Calculated properties

Ba2SrWSe6 (C2/m, no. 12) by PET-MAD-S 1.6 (machine-learned potential) (remark: without LO-TO splitting) => highest Γ-point phonon frequency 256 cm^-1
Cs4Sr2Cl4IBr3 (Amm2, no. 38) by MACE-MPA-0 (machine-learned potential) (remark: without LO-TO splitting) => highest Γ-point phonon frequency 241 cm^-1
CaAc2O4 (I4/mmm, no. 139) by SevenNet-0 (machine-learned potential) (remark: without LO-TO splitting) => highest Γ-point phonon frequency 553 cm^-1
SrHSeBr (P63mc, no. 186) by N12 (remark: without LO-TO splitting) => highest Γ-point phonon frequency 2387 cm^-1